HfLi2Au2Hg (No. 8) by PBEsol → density 12.57 g/cm³, mean distance to the nearest neighbour 2.727 Å, lattice constant a 9.505 Å, lattice constant b 3.316 Å, lattice constant c 6.984 Å, β of the conventional cell 109.1 °
Li4H16AsP3C4O12 (No. 1) by HSE06+D3 → density 1.909 g/cm³, mean distance to the nearest neighbour 1.287 Å, lattice constant a 4.566 Å, lattice constant b 9.299 Å, lattice constant c 9.318 Å, mean distance from P to its 4 nearest neighbours 1.595 Å
Cd2SnPbAs2Sb2 (No. 1) by r²SCAN → density 6.056 g/cm³, mean distance to the nearest neighbour 2.704 Å, lattice constant a 6.394 Å, lattice constant b 6.398 Å, lattice constant c 7.736 Å, mean distance from Sn to its 4 nearest neighbours 2.735 Å
Ag2CdSiSeTe3 (No. 1) by HSE06 → density 5.621 g/cm³, mean distance to the nearest neighbour 2.538 Å, lattice constant a 7.597 Å, lattice constant b 7.606 Å, lattice constant c 8.818 Å, mean distance from Se to its nearest neighbour 2.298 Å
ordered AlAs0.75P0.25 (No. 221) by r²SCAN → density 4.281 g/cm³, mean distance to the nearest neighbour 2.603 Å, lattice constant a 5.206 Å, mean distance from As to its 6 nearest neighbours 2.603 Å, mean distance from P to its 6 nearest neighbours 2.603 Å
Ba8Ir4Cu3Au (No. 160) by r²SCAN → density 6.455 g/cm³, mean distance to the nearest neighbour 2.885 Å, lattice constant a 8.896 Å, lattice constant c 25.39 Å, mean distance from Cu to its 3 nearest neighbours 2.527 Å, mean distance from Au to its 3 nearest neighbours 2.698 Å
NbNO (No. 12) by r²SCAN → density 5.032 g/cm³, mean distance to the nearest neighbour 1.925 Å, lattice constant a 13.06 Å, lattice constant b 3.851 Å, lattice constant c 6.776 Å, β of the conventional cell 107.8 °
Hg2Al3GaSe4Te4 (C2) by HSE06 → density 5.533 g/cm³, mean distance to the nearest neighbour 2.519 Å, lattice constant a 8.746 Å, lattice constant b 11.26 Å, lattice constant c 8.403 Å, β of the conventional cell 91.06 °
SrPd3Ga (No. 129) by r²SCAN → density 8.001 g/cm³, mean distance to the nearest neighbour 2.594 Å, lattice constant a 6.094 Å, lattice constant c 5.327 Å, mean distance from Pd to its nearest neighbour 2.457 Å
Cs2AgCoI2Cl4 (C2/m) by HSE06 → density 3.933 g/cm³, mean distance to the nearest neighbour 2.651 Å, lattice constant a 12.68 Å, lattice constant b 7.827 Å, lattice constant c 7.104 Å, β of the conventional cell 97.25 °
ordered Ga0.4Al0.5In0.1P0.4Sb0.6 (No. 8) by r²SCAN → density 4.428 g/cm³, mean distance to the nearest neighbour 2.492 Å, lattice constant a 34.46 Å, lattice constant b 4.181 Å, lattice constant c 7.219 Å, β of the conventional cell 94.10 °
ScInLa2Se6 (No. 6) by HSE06 → density 5.380 g/cm³, mean distance to the nearest neighbour 2.718 Å, lattice constant a 6.190 Å, lattice constant b 4.309 Å, lattice constant c 10.55 Å, β of the conventional cell 90.69 °
Ti4Tl3InSn4 (No. 8) by r²SCAN → density 8.954 g/cm³, mean distance to the nearest neighbour 2.920 Å, lattice constant a 8.264 Å, lattice constant b 8.237 Å, lattice constant c 7.870 Å, β of the conventional cell 105.1 °
Ta2Nb2As7P (P1) by r²SCAN → density 8.557 g/cm³, mean distance to the nearest neighbour 2.571 Å, lattice constant a 4.957 Å, lattice constant b 6.817 Å, lattice constant c 7.003 Å, mean distance from As to its 6 nearest neighbours 2.730 Å
Hf2NbIr9 (No. 164) by r²SCAN → density 19.92 g/cm³, mean distance to the nearest neighbour 2.758 Å, lattice constant a 5.553 Å, lattice constant c 6.803 Å, mean distance from Nb to its 12 nearest neighbours 2.764 Å, mean distance from Hf to its 12 nearest neighbours 2.783 Å
As9Se4S2 (No. 2) by rev-vdW-DF2 (remark: doubtful: the cells may differ in a second way, such as a distortion that only some of them made, so their differences needn't come from the stated change) → density 5.370 g/cm³, mean distance to the nearest neighbour 2.548 Å, lattice constant a 6.419 Å, lattice constant b 6.444 Å, lattice constant c 9.251 Å, mean distance from Se to its 3 nearest neighbours 2.721 Å